We ran RPBE on a regular Hf-O bond near the interface of amorphous HfO2 on amorphous SiO2 (0.9 Å into the amorphous HfO2 from interface 2, total charge 0, reaction: Hf-O + H2 → Hf-H + H-O) (remark: one path at one site in one model; the bonds that change differ from those named; not checked against measurements) and found that its relative energy of the initial state (zero: separated neutral site and H2 gas molecule) is 0.85 eV, its energy at the top of the minimum-energy path relative to the unreacted neutral site and isolated H2 is 2.10 eV and its E_FS − E(site⁰) − E(H2, gas) is 1.40 eV. When oxygen vacancy (V_O) in the vicinity of the HfO2/Si(001) interface (1.0 Å into the amorphous HfO2 from interface 2, the lower (001) face of Si against HfO2, total charge 0, reaction: the O vacancy + H2 → 2 H on its cations) is calculated with HISS (remark: one path at one site in one model; the H2 is bound to the site; may include a change elsewhere in the stack; not checked against measurements), the relative energy of the initial state (zero: separated neutral site and H2 gas molecule) is 0.64 eV, the energy at the top of the minimum-energy path relative to the unreacted neutral site and isolated H2 is 0.74 eV and the E_FS − E(site⁰) − E(H2, gas) is -0.76 eV. When V_O close to an interface of Si(001)/SiO2/Al-doped HfO2 (0.8 Å into the amorphous SiO2 from interface 2, the first interface of SiO2 with HfO2, total charge 0, reaction: Si-Si + H2 → Si-H + H-Si) is calculated with HISS (remark: one path at one site in one model; an end point may not be fully relaxed; may include a change elsewhere in the stack; not checked against measurements), the relative energy of the initial state (zero: separated neutral site and H2 gas molecule) is 0.15 eV. We ran DFT-r2SCAN on an O vacancy near the a-Al2O3/ZnO(11-20) interface (5.3 Å into the amorphous Al2O3 from interface 1, total charge 0, reaction: the O vacancy + H2 → 2 H on its cations) (remark: one path at one site in one model; not checked against measurements) and found that its relative energy of the initial state (zero: separated neutral site and H2 gas molecule) is 0.37 eV, its energy at the top of the minimum-energy path relative to the unreacted neutral site and isolated H2 is 1.02 eV and its E_FS − E(site⁰) − E(H2, gas) is -0.78 eV. When an O vacancy near the a-Al2O3/SnO(001) interface (2.7 Å into the SnO from interface 1, total charge 0, reaction: the O vacancy + H2 → 2 H on its cations) is calculated with HSE06+D3(BJ) (remark: one path at one site in one model; not checked against measurements), the relative energy of the initial state (zero: separated neutral site and H2 gas molecule) is -0.10 eV, the energy at the top of the minimum-energy path relative to the unreacted neutral site and isolated H2 is 1.03 eV and the E_FS − E(site⁰) − E(H2, gas) is 0.09 eV.